Calculated properties

[DFT-r2SCAN] zinc-blende ZnS (F-43m), vacancy of S, in its lowest form at each charge (remark: not checked against measurements): charge-state -1 relaxation volume, Fermi level pinned to the valence band edge = -24.7 Å³, charge-state -1 relaxation volume, Fermi level pinned to the conduction band edge = -34.1 Å³, (dE_f/dε_∥)_min over orientations, (001) biaxial strain, tension positive, q = -1, EF = E_VBM = 61 meV/%, max. slope of formation energy vs. (001) biaxial tensile strain across orientational variants of the defect, q = -1, EF = VBM = 172 meV/%, minimum ∂E_form/∂ε over orientations, uniaxial tension along [110] with lateral relaxation, charge state -1, Fermi level at Ev = 31 meV/%, maximum strain derivative of the defect formation energy over orientations, uniaxial tension along [110], charge state -1, Fermi level at the VBM = 88 meV/%
[DFT-HSE06] CuAu-I ordered InGaAs2, vacancy–vacancy defect pair (VAs–VGa), ordered alloy, ground-state structure in each charge state (remark: not checked against measurements): charge-state -2 relaxation volume, Fermi level pinned to the valence band edge = -27.3 Å³, charge-state -2 relaxation volume, Fermi level pinned to the conduction band edge = -60.5 Å³, sensitivity of the defect formation energy to biaxial tensile strain in the (001) plane, charge state -2, electron chemical potential at the VBM = 207 meV/%, lower limit over orientations of the formation energy vs. tensile strain slope, [100] uniaxial stress in the tetragonal setting, charge -2, Fermi energy at the valence band edge = 38 meV/%, formation energy change per unit tensile strain under uniaxial stress along [100] (tetragonal axes), highest value over orientations, q = -2, EF at the valence band maximum = 165 meV/%
[DFT-HSE06] β-Si3N4 (P63/m), Si on N's site next to interstitial O, in its lowest form at each charge (remark: not checked against measurements): charge-state -3 relaxation volume, Fermi level pinned to the valence band edge = 10.2 Å³, charge-state -3 relaxation volume, Fermi level pinned to the conduction band edge = 3.6 Å³, sensitivity of the defect formation energy to biaxial tensile strain in the (001) plane, charge state -3, electron chemical potential at the VBM = -143 meV/%, minimum ∂E_form/∂ε over orientations, uniaxial tension along [100] with lateral relaxation, charge state -3, Fermi level at Ev = -240 meV/%, maximum strain derivative of the defect formation energy over orientations, uniaxial tension along [100], charge state -3, Fermi level at the VBM = 124 meV/%
[DFT-r2SCAN] bixbyite indium sesquioxide (Ia-3), Si–O defect pair (Si_In–O_i), minimum-energy configuration at every charge state (remark: not checked against measurements): charge-state +1 relaxation volume, Fermi level pinned to the valence band edge = -3.9 Å³, charge-state +1 relaxation volume, Fermi level pinned to the conduction band edge = 1.5 Å³, (dE_f/dε_∥)_min over orientations, (001) biaxial strain, tension positive, q = +1, EF = E_VBM = 15 meV/%, max. slope of formation energy vs. (001) biaxial tensile strain across orientational variants of the defect, q = +1, EF = VBM = 79 meV/%, minimum ∂E_form/∂ε over orientations, uniaxial tension along [110] with lateral relaxation, charge state +1, Fermi level at Ev = -39 meV/%, maximum strain derivative of the defect formation energy over orientations, uniaxial tension along [110], charge state +1, Fermi level at the VBM = 58 meV/%
[DFT-HSE06] ZnO (zinc(II) oxide), F–vacancy defect pair (FO–VZn), minimum-energy configuration at every charge state (remark: not checked against measurements): charge-state +1 relaxation volume, Fermi level pinned to the valence band edge = 8.7 Å³, charge-state +1 relaxation volume, Fermi level pinned to the conduction band edge = 11.3 Å³, sensitivity of the defect formation energy to biaxial tensile strain in the (001) plane, charge state +1, electron chemical potential at the VBM = -111 meV/%, minimum ∂E_form/∂ε over orientations, uniaxial tension along [100] with lateral relaxation, charge state +1, Fermi level at Ev = -34 meV/%, maximum strain derivative of the defect formation energy over orientations, uniaxial tension along [100], charge state +1, Fermi level at the VBM = -26 meV/%
[DFT-HSE06] InGaZnO4 (indium gallium zinc oxide) (P2/m), substitutional W impurity at the In site (WIn), cation-ordered structure, lowest-energy configuration for each charge state (remark: not checked against measurements): charge-state +2 relaxation volume, Fermi level pinned to the valence band edge = 3.0 Å³, charge-state +2 relaxation volume, Fermi level pinned to the conduction band edge = 10.4 Å³
[DFT-PBEsol] α-cobalt metal, vacancy (VCo) (remark: the same calculation in RPBE missed its lab check): Ω_rel = -3.2 Å³, strain derivative of the formation energy under tensile biaxial strain in the (001) plane = 78 meV/%, dE_f/dε (uniaxial stress ∥ [100], tensile ε > 0) = 23 meV/%
[DFT-r2SCAN] Ni2Si (dinickel silicide) (Pnma), H trapped at a vacancy of Si, nearest neighbors of H: 5 Ni (remark: rough, from a coarse k-mesh): Ω_rel = -4.4 Å³
[DFT-r2SCAN] Au (Fm-3m), Al on Au's site: ΔV_rel, 216-site supercell = -3.3 Å³, distance from the point-defect atom to the closest gold atom = 2.86 angstrom, Bader charge on the Al point-defect atom = 1.79 e
[DFT-HSE06] MgO (magnesia), Na–vacancy defect pair (NaMg–VO), minimum-energy configuration at every charge state (remark: not checked against measurements): charge-state +1 relaxation volume, Fermi level pinned to the valence band edge = 8.1 Å³, charge-state +1 relaxation volume, Fermi level pinned to the conduction band edge = 18.5 Å³, (dE_f/dε_∥)_min over orientations, (001) biaxial strain, tension positive, q = +1, EF = E_VBM = -167 meV/%, max. slope of formation energy vs. (001) biaxial tensile strain across orientational variants of the defect, q = +1, EF = VBM = -90 meV/%, minimum ∂E_form/∂ε over orientations, uniaxial tension along [110] with lateral relaxation, charge state +1, Fermi level at Ev = -80 meV/%, maximum strain derivative of the defect formation energy over orientations, uniaxial tension along [110], charge state +1, Fermi level at the VBM = -43 meV/%
[DFT-r2SCAN] m-hafnium dioxide, As interstitial (As_i), in the lowest-energy configuration along its migration path (remark: not checked against measurements): charge-state -1 relaxation volume, Fermi level pinned to the valence band edge = 12.2 Å³, charge-state -1 relaxation volume, Fermi level pinned to the conduction band edge = 11.3 Å³
[r2SCAN (VASP)] SiC (carborundum) (P6_3mc), Hf on Si's site at the quadruple Shockley stacking fault (4,4) on (0001), 4H polytype, Zhdanov notation read towards the Si face, charge state 0: relaxation volume far from the fault = 10.1 Å³
[RPBE] fluorite-type cobalt disilicide, Ta–vacancy defect pair (TaCo–VCo), in the lowest-energy configuration along its migration path (remark: not checked against measurements): Ω_rel = 9.0 Å³
[DFT-HSE06] Si (elemental silicon), vacancy–vacancy defect pair (VSi–VSi), minimum-energy configuration at every charge state: charge-state +1 relaxation volume, Fermi level pinned to the valence band edge = -24.5 Å³, charge-state +1 relaxation volume, Fermi level pinned to the conduction band edge = -27.4 Å³, (dE_f/dε_∥)_min over orientations, (001) biaxial strain, tension positive, q = +1, EF = E_VBM = 99 meV/%, max. slope of formation energy vs. (001) biaxial tensile strain across orientational variants of the defect, q = +1, EF = VBM = 369 meV/%, minimum ∂E_form/∂ε over orientations, uniaxial tension along [110] with lateral relaxation, charge state +1, Fermi level at Ev = -2 meV/%, maximum strain derivative of the defect formation energy over orientations, uniaxial tension along [110], charge state +1, Fermi level at the VBM = 347 meV/%
[DD-r2SCAN] anatase (titania), Al–N defect pair (AlTi–NO), minimum-energy configuration at every charge state (remark: the pair may not be bound; not checked against measurements): charge-state -2 relaxation volume, Fermi level pinned to the valence band edge = -1.0 Å³, charge-state -2 relaxation volume, Fermi level pinned to the conduction band edge = -0.6 Å³, sensitivity of the defect formation energy to biaxial tensile strain in the (001) plane, charge state -2, electron chemical potential at the VBM = -121 meV/%, minimum ∂E_form/∂ε over orientations, uniaxial tension along [100] with lateral relaxation, charge state -2, Fermi level at Ev = -70 meV/%, maximum strain derivative of the defect formation energy over orientations, uniaxial tension along [100], charge state -2, Fermi level at the VBM = -27 meV/%
[DFT-HSE06] cubic diamond (carbon), Sn–vacancy defect pair (SnC–VC), in the lowest-energy configuration along its migration path (remark: depends on the cell's size; the same calculation in r2SCAN missed its lab check): charge-state -2 relaxation volume, Fermi level pinned to the valence band edge = 11.3 Å³, charge-state -2 relaxation volume, Fermi level pinned to the conduction band edge = 9.6 Å³
[DFT-r2SCAN] GaAs (gallium(III) arsenide), N–vacancy defect pair (NAs–VAs), minimum-energy configuration at every charge state: charge-state +1 relaxation volume, Fermi level pinned to the valence band edge = -35.3 Å³, charge-state +1 relaxation volume, Fermi level pinned to the conduction band edge = -17.6 Å³, (dE_f/dε_∥)_min over orientations, (001) biaxial strain, tension positive, q = +1, EF = E_VBM = 110 meV/%, max. slope of formation energy vs. (001) biaxial tensile strain across orientational variants of the defect, q = +1, EF = VBM = 255 meV/%, minimum ∂E_form/∂ε over orientations, uniaxial tension along [110] with lateral relaxation, charge state +1, Fermi level at Ev = 26 meV/%, maximum strain derivative of the defect formation energy over orientations, uniaxial tension along [110], charge state +1, Fermi level at the VBM = 182 meV/%
[DFT-r2SCAN] Pd2Si (dipalladium silicide) (P-62m), Pd-site vacancy (VPd), Pd site, Wyckoff position 3f (remark: the crystal distorts easily, so it may depend on the cell; may depend on the cell's size): ΔV_rel, 180-site supercell = -6.0 Å³, minimum distance between the vacant lattice site and Si = 2.33 angstrom
[RPBE] MnP-type nickel monosilicide, substitutional S impurity at the Ni site (SNi) (remark: not checked against measurements): Ω_rel = 11.4 Å³, strain derivative of the formation energy under tensile biaxial strain in the (001) plane = -100 meV/%, dE_f/dε (uniaxial stress ∥ [100], tensile ε > 0) = -3 meV/%
[DFT-PBEsol] beta-gallia, Mg interstitial (Mg_i), in the lowest-energy configuration along its migration path (remark: a rival form or path lies close; not checked against measurements): charge-state +2 relaxation volume, Fermi level pinned to the valence band edge = 16.0 Å³, charge-state +2 relaxation volume, Fermi level pinned to the conduction band edge = 30.6 Å³
[DFT-r2SCAN] Al3 Hf1 (I4/mmm), Hf-on-Al antisite defect (HfAl), TiAl3 prototype, Wyckoff site with 4 equivalent positions per conventional cell, site symmetry -4m2: ΔV_rel, 108-site supercell = 9.5 Å³, Bader charge of the Hf antisite atom = 0.69 e
[DFT-r2SCAN] GaN (gallium(III) nitride), F–P defect pair (FN–PN), minimum-energy configuration at every charge state (remark: not checked against measurements): charge-state +2 relaxation volume, Fermi level pinned to the valence band edge = 21.1 Å³, charge-state +2 relaxation volume, Fermi level pinned to the conduction band edge = 32.5 Å³, sensitivity of the defect formation energy to biaxial tensile strain in the (001) plane, charge state +2, electron chemical potential at the VBM = -474 meV/%, minimum ∂E_form/∂ε over orientations, uniaxial tension along [100] with lateral relaxation, charge state +2, Fermi level at Ev = -165 meV/%, maximum strain derivative of the defect formation energy over orientations, uniaxial tension along [100], charge state +2, Fermi level at the VBM = -150 meV/%
[DFT-r2SCAN] cubic BAs (F-43m), As on B's site, in its lowest form at each charge (remark: not checked against measurements): charge-state +1 relaxation volume, Fermi level pinned to the valence band edge = 18.1 Å³, charge-state +1 relaxation volume, Fermi level pinned to the conduction band edge = 17.0 Å³, sensitivity of the defect formation energy to biaxial tensile strain in the (001) plane, charge state +1, electron chemical potential at the VBM = -245 meV/%, linear coefficient of E_f(ε) for uniaxial stress in the [110] direction, ε > 0 in tension, charge state +1, εF at the VBM = -120 meV/%
[DFT-r2SCAN] TiSi2 (Fddd), Rh on Ti's site, with a the shortest axis and c the longest: ΔV_rel, 192-site supercell = -4.3 Å³, distance from the point-defect atom to the closest silicon atom = 2.53 angstrom, Bader charge on the Rh point-defect atom = -0.77 e
[DFT-HSE06] HfZrO4 (hafnium zirconate) (Pc), substitutional C impurity at the O site (CO), ordered alloy, ground-state structure in each charge state (remark: not checked against measurements): charge-state +3 relaxation volume, Fermi level pinned to the valence band edge = 7.7 Å³, charge-state +3 relaxation volume, Fermi level pinned to the conduction band edge = 13.0 Å³
[DFT-r2SCAN] NiSi2 (nickel disilicide) (Fm-3m), off-center F on Si's site (remark: the real crystal may never be dilute in its defects): ΔV_rel, 192-site supercell = 1.6 Å³, distance from the point-defect atom to the closest silicon atom = 1.68 angstrom, Δr(F), displacement of the defect atom from the site centre = 1.15 angstrom, Bader charge on the F point-defect atom = -0.91 e
[DFT-r2SCAN] IrAl (Pm-3m), Ni on Ir's site (remark: it's magnetic in only some functionals): ΔV_rel, 216-site supercell = -3.0 Å³, distance from the point-defect atom to the closest aluminum atom = 2.53 angstrom, Bader charge on the Ni point-defect atom = -1.07 e, local magnetic moment of the Ni defect atom, positive when parallel to the cell's total moment = 0.32 μB
[DD-r2SCAN] cubic scandium(III) oxide, Sc-site vacancy (VSc), minimum-energy configuration at every charge state (remark: not checked against measurements): Ω_rel at q = 0 = 3.6 Å³
[DD-r2SCAN] A-lanthanum(III) oxide, substitutional Ti impurity at the La site (TiLa), minimum-energy configuration at every charge state (remark: not checked against measurements): charge-state +1 relaxation volume, Fermi level pinned to the valence band edge = -1.2 Å³, charge-state +1 relaxation volume, Fermi level pinned to the conduction band edge = -0.7 Å³, sensitivity of the defect formation energy to biaxial tensile strain in the (001) plane, charge state +1, electron chemical potential at the VBM = 193 meV/%, linear coefficient of E_f(ε) for uniaxial stress in the [100] direction, ε > 0 in tension, charge state +1, εF at the VBM = 37 meV/%
[DFT-r2SCAN] WSi2 (tungsten silicide) (I4/mmm), N interstitial (N_i): ΔV_rel, 225-site supercell = 10.5 Å³, distance from the point-defect atom to the closest silicon atom = 1.76 angstrom, Bader charge on the N point-defect atom = -2.20 e
[DFT-HSE06] cubic yttrium(III) oxide (Ia-3), H interstitial (H_i), minimum-energy configuration at every charge state (remark: not checked against measurements): charge-state -1 relaxation volume, Fermi level pinned to the valence band edge = 3.6 Å³, charge-state -1 relaxation volume, Fermi level pinned to the conduction band edge = -1.0 Å³, sensitivity of the defect formation energy to biaxial tensile strain in the (001) plane, charge state -1, electron chemical potential at the VBM = -34 meV/%, minimum ∂E_form/∂ε over orientations, uniaxial tension along [110] with lateral relaxation, charge state -1, Fermi level at Ev = -20 meV/%, maximum strain derivative of the defect formation energy over orientations, uniaxial tension along [110], charge state -1, Fermi level at the VBM = -7 meV/%
[RPBE] Ir (iridium), Mg–vacancy defect pair (MgIr–VIr), in the lowest-energy configuration along its migration path (remark: the same calculation in PBEsol missed its lab check): Ω_rel = -3.7 Å³